Simulation summary

r2SCAN-D4/SMD//B3LYP-D4 predicts that the H₃O⁺ acid hydrolysis of the Si-H bond in Si(SiH₃)(OH)₂-H in aqueous solution (Si cluster model) (3 more waters included explicitly, 1 mol dm⁻³ etchant, proceeds directly with no adduct) (remark: this method missed its lab check; probably too high, as the hydronium must stay beside the bond) has a Gibbs energy of the reactant complex relative to the separated reactants (25 °C) of 23.6 kJ/mol, a Gibbs energy of the transition state relative to the separated reactants (Si-O forms, Si-H breaks and 2 H transfers, 25 °C) of 91.3 kJ/mol and a Gibbs energy of the product complex relative to the separated reactants (25 °C) of -53.4 kJ/mol.
PBE0-D3(BJ)/SMD//B3LYP-D4 predicts that aqueous-phase scission of the silicon–germanium bond in Si(OH)₂F-GeH₃ (a molecular model for SiGe) by the F⁻ ion (1 M etchant, 3 more waters treated explicitly, associative channel) (remark: this method missed its lab check) has a Gibbs energy of the reactant complex relative to the separated reactants (25 °C) of 5.0 kJ/mol, a Gibbs energy of the first transition state relative to the separated reactants (Si-F forms, 25 °C) of 28.1 kJ/mol, a Gibbs energy of the first intermediate relative to the separated reactants (adduct, 25 °C) of 8.3 kJ/mol, a Gibbs energy of the second transition state relative to the separated reactants (Si-Ge breaks, 25 °C) of 36.7 kJ/mol, a Gibbs energy of the second intermediate relative to the separated reactants (with the bond broken and a new group on the center, 25 °C) of 6.3 kJ/mol and a Gibbs energy of the third transition state relative to the separated reactants (H transfer, 25 °C) of 7.6 kJ/mol.
ωB97M-V/C-PCM//B3LYP-D4 gives the aqueous cleavage of the Si-O bond of Si(OH)3-OSi(OSiH3)3 (a cluster model of SiO2) by acid hydrolysis with H3O⁺ (3 further explicit waters, etchant at 1 mol/L, associative path) (remark: this method missed its lab check; probably too high, as the hydronium must stay beside the bond) a Gibbs energy of the reactant complex relative to the separated reactants (25 °C) of 34.2 kJ/mol, a Gibbs energy of the first transition state relative to the separated reactants (Si-O forms and H transfer, 25 °C) of 83.7 kJ/mol, a Gibbs energy of the intermediate relative to the separated reactants (adduct, 25 °C) of 80.8 kJ/mol, a Gibbs energy of the second transition state relative to the separated reactants (Si-O breaks and H transfer, 25 °C) of 89.2 kJ/mol and a Gibbs energy of the product complex relative to the separated reactants (25 °C) of 62.9 kJ/mol.
r2SCAN-D4/SMD//B3LYP-D4 predicts that HF attack on a MoO₂(OH)-OMoO₂OH cluster representing MoO₃ with Mo–O bond rupture in aqueous medium (1 M etchant, no further explicit water, pathway beginning with the metal binding the incoming group) (remark: this method missed its lab check; includes the metal's uptake of water; the metal may hold too few waters; forms with a further bridge, which can be much lower, were left out) has a Gibbs energy of the reactant complex relative to the separated reactants (25 °C) of 5.7 kJ/mol, a Gibbs energy of the first transition state relative to the separated reactants (Mo-F forms and H transfer, 25 °C) of 24.2 kJ/mol, a Gibbs energy of the intermediate relative to the separated reactants (with the bond whole and a new group other than water on the metal, 25 °C) of -24.3 kJ/mol, a Gibbs energy of the second transition state relative to the separated reactants (Mo-O breaks, 25 °C) of 11.2 kJ/mol and a Gibbs energy of the product complex relative to the separated reactants (25 °C) of 4.4 kJ/mol.
ωB97M-V/SMD//B3LYP-D4 predicts that the aqueous cleavage of the Si-N bond of Si(CH3)(NH2)2-NHSiH3 (a cluster model of SiCN) by water (helped by NH3) (3 further explicit waters, etchant at 1 mol/L, associative path) (remark: this method missed its lab check) has a Gibbs energy of the reactant complex relative to the separated reactants (25 °C) of 18.6 kJ/mol, a Gibbs energy of the first intermediate relative to the separated reactants (adduct, 25 °C) of 80.6 kJ/mol, a Gibbs energy of the second intermediate relative to the separated reactants (adduct, 25 °C) of 8.0 kJ/mol, a Gibbs energy of the third intermediate relative to the separated reactants (adduct, 25 °C) of 49.3 kJ/mol, a Gibbs energy of the fourth intermediate relative to the separated reactants (adduct, 25 °C) of 30.5 kJ/mol and a Gibbs energy of the product complex relative to the separated reactants (25 °C) of -24.4 kJ/mol.
ωB97M-V/SMD//B3LYP-D4 predicts that the Ge–H bond of Ge(SiH₃)₃–H, a SiGe cluster model, cleaved by water with NH₃ assisting, in water (3 more waters included explicitly, 1 mol dm⁻³ etchant, proceeds directly with no adduct) (remark: this method missed its lab check) has a Gibbs energy of the reactant complex relative to the separated reactants (25 °C) of 25.7 kJ/mol, a Gibbs energy of the transition state relative to the separated reactants (Ge-O forms, Ge-H breaks and H transfer, 25 °C) of 147.7 kJ/mol and a Gibbs energy of the product complex relative to the separated reactants (25 °C) of 36.2 kJ/mol.
ωB97M-V/SMD//B3LYP-D4 predicts that the aqueous cleavage of the Cd-Se bond of Cd(OH)(H2O)2-SeH (a cluster model of CdSe) by OH⁻ (3 further explicit waters, etchant at 1 mol/L, hydrolysis) (remark: this method missed its lab check; includes the metal's uptake of water; the metal may hold too few waters) has a Gibbs energy of the reactant complex relative to the separated reactants (25 °C) of -20.1 kJ/mol, a Gibbs energy of the transition state relative to the separated reactants (Cd-Se breaks, 25 °C) of 37.7 kJ/mol and a Gibbs energy of the product complex relative to the separated reactants (25 °C) of 25.9 kJ/mol.
ωB97M-V/SMD//B3LYP-D4 predicts that the wet-etch step in which aqueous OH⁻ breaks the Sn-O bond of the SnO₂ cluster model Sn(OH)F₂-OSn(OH)₃ (hydrolysis reaction, 3 additional explicit waters, etchant concentration 1 mol/L) (remark: this method missed its lab check; includes the metal's uptake of water; the metal may hold too few waters; forms with a further bridge, which can be much lower, were left out) has a Gibbs energy of the reactant complex relative to the separated reactants (25 °C) of -216.4 kJ/mol, a Gibbs energy of the transition state relative to the separated reactants (Sn-O breaks, 25 °C) of -162.8 kJ/mol and a Gibbs energy of the product complex relative to the separated reactants (25 °C) of -172.5 kJ/mol.
LC-ωPBE-D3(BJ)/SMD//B3LYP-D4 predicts that Si-H bond oxidation of SiH₃-H by H₂O₂/HF in water (extra explicit H2O: 3, etchant: 1 M and preassociated, oxidation: single-step) (remark: this method missed its lab check) has a Gibbs energy of the reactant complex relative to the separated reactants (25 °C) of 24.6 kJ/mol, a Gibbs energy of the transition state relative to the separated reactants (Si-O forms, H-O forms, Si-H breaks, O-O breaks and 4 H transfers, 25 °C) of 157.1 kJ/mol and a Gibbs energy of the product complex relative to the separated reactants (25 °C) of -404.5 kJ/mol.
LC-ωPBE-D3(BJ)/SMD//B3LYP-D4 gives the aqueous cleavage of the B-O bond of B(OH)2-OSi(OH)3 (a cluster model of borosilicate glass) by acid hydrolysis with H3O⁺ (2 further explicit waters, etchant at 1 mol/L, associative path) (remark: this method missed its lab check; probably too high, as the hydronium must stay beside the bond) a Gibbs energy of the reactant complex relative to the separated reactants (25 °C) of 23.9 kJ/mol, a Gibbs energy of the first transition state relative to the separated reactants (B-O forms, 25 °C) of 57.3 kJ/mol, a Gibbs energy of the first intermediate relative to the separated reactants (adduct, 25 °C) of 45.9 kJ/mol, a Gibbs energy of the second intermediate relative to the separated reactants (adduct, 25 °C) of 61.6 kJ/mol, a Gibbs energy of the third transition state relative to the separated reactants (B-O breaks and H transfer, 25 °C) of 63.3 kJ/mol and a Gibbs energy of the product complex relative to the separated reactants (25 °C) of 33.9 kJ/mol.
PBE0-D3(BJ)/SMD//B3LYP-D4 gives the bond-cleaving attack of F⁻ in water on the W–N bond of WO₂(OH)-NHWO₂OH (a model cluster for an oxidized W nitride surface) (explicit solvation by 3 further H2O, 1 mol dm⁻³ etchant, mechanism in which the metal first coordinates the new ligand) (remark: this method missed its lab check; includes the metal's uptake of water; the metal may hold too few waters; forms with a further bridge, which can be much lower, were left out) a Gibbs energy of the reactant complex relative to the separated reactants (25 °C) of -45.2 kJ/mol, a Gibbs energy of the first transition state relative to the separated reactants (W-F forms and H transfer, 25 °C) of -29.4 kJ/mol, a Gibbs energy of the intermediate relative to the separated reactants (with the bond whole and a new group other than water on the metal, 25 °C) of -68.4 kJ/mol, a Gibbs energy of the second transition state relative to the separated reactants (W-N breaks, 25 °C) of -56.6 kJ/mol and a Gibbs energy of the product complex relative to the separated reactants (25 °C) of -106.3 kJ/mol.
ωB97M-V/SMD//B3LYP-D4 predicts that Si-O scission of Si(CH₂OH)(OH)₂-OSiH₃ by H2O aided by H₃PO₄ in water, modelling a low-k film or a silane-derived monolayer (1 M etchant, 3 more waters treated explicitly, associative channel) (remark: this method missed its lab check) has a Gibbs energy of the reactant complex relative to the separated reactants (25 °C) of 6.8 kJ/mol, a Gibbs energy of the intermediate relative to the separated reactants (adduct, 25 °C) of 71.4 kJ/mol, a Gibbs energy of the second transition state relative to the separated reactants (Si-O breaks and H transfer, 25 °C) of 76.1 kJ/mol and a Gibbs energy of the product complex relative to the separated reactants (25 °C) of 24.5 kJ/mol.
r2SCAN-D4/SMD//B3LYP-D4 gives the aqueous cleavage of the Si-O bond of Si(OH)-O at a corner of the cube Si8O12, whose other corners bear H (a cluster model of SiO2) by HF2⁻ (1 M etchant, 3 more waters treated explicitly, associative channel) (remark: this method missed its lab check) a Gibbs energy of the reactant complex relative to the separated reactants (25 °C) of 9.8 kJ/mol, a Gibbs energy of the first transition state relative to the separated reactants (Si-F forms, 25 °C) of 47.6 kJ/mol, a Gibbs energy of the intermediate relative to the separated reactants (adduct, 25 °C) of 30.9 kJ/mol, a Gibbs energy of the second transition state relative to the separated reactants (Si-O breaks and H transfer, 25 °C) of 45.6 kJ/mol and a Gibbs energy of the product complex relative to the separated reactants (25 °C) of 1.0 kJ/mol.
PBE0-D3(BJ)/SMD//B3LYP-D4 gives the aqueous cleavage of the Si-O bond of SiH2(SiH3)-OH (a cluster model of silicon) by OH⁻ (1 M etchant, 3 more waters treated explicitly, associative channel) (remark: this method missed its lab check) a Gibbs energy of the reactant complex relative to the separated reactants (25 °C) of -11.2 kJ/mol, a Gibbs energy of the first transition state relative to the separated reactants (Si-O forms, 25 °C) of 42.1 kJ/mol, a Gibbs energy of the intermediate relative to the separated reactants (adduct, 25 °C) of 17.1 kJ/mol, a Gibbs energy of the second transition state relative to the separated reactants (Si-O breaks, 25 °C) of 39.1 kJ/mol and a Gibbs energy of the product complex relative to the separated reactants (25 °C) of -16.3 kJ/mol.
r2SCAN-D4/SMD//B3LYP-D4 gives the wet-etch step in which aqueous OH⁻ breaks the Si-Ge bond of the SiGe cluster model Si(GeH₃)(OH)F-GeH₃ (1 M etchant, 3 more waters treated explicitly, associative channel) (remark: this method missed its lab check) a Gibbs energy of the reactant complex relative to the separated reactants (25 °C) of -26.7 kJ/mol, a Gibbs energy of the first transition state relative to the separated reactants (Si-O forms and 2 H transfers, 25 °C) of 12.8 kJ/mol, a Gibbs energy of the first intermediate relative to the separated reactants (adduct, 25 °C) of -21.8 kJ/mol, a Gibbs energy of the second transition state relative to the separated reactants (Si-Ge breaks, 25 °C) of -19.1 kJ/mol, a Gibbs energy of the second intermediate relative to the separated reactants (with the bond broken and a new group on the center, 25 °C) of -49.3 kJ/mol and a Gibbs energy of the third transition state relative to the separated reactants (H transfer, 25 °C) of -52.7 kJ/mol.
LC-ωPBE-D3(BJ)/SMD//B3LYP-D4 predicts that the cleavage of the Si–Si bond in the Si cluster model SiH(SiH₃)₂-SiH₃ by aqueous F⁻ (1 further explicit water, etchant at 1 mol/L, associative path) (remark: this method missed its lab check; with so few waters the separated reactants lie too high, so the etchant seems too reactive) has a Gibbs energy of the reactant complex relative to the separated reactants (25 °C) of 25.3 kJ/mol, a Gibbs energy of the first intermediate relative to the separated reactants (adduct, 25 °C) of 27.1 kJ/mol, a Gibbs energy of the second transition state relative to the separated reactants (Si-Si breaks, 25 °C) of 97.0 kJ/mol, a Gibbs energy of the second intermediate relative to the separated reactants (with the bond broken and a new group on the center, 25 °C) of 85.1 kJ/mol, a Gibbs energy of the third transition state relative to the separated reactants (Si-O forms and H transfer, 25 °C) of 91.4 kJ/mol and a Gibbs energy of the product complex relative to the separated reactants (25 °C) of -27.3 kJ/mol.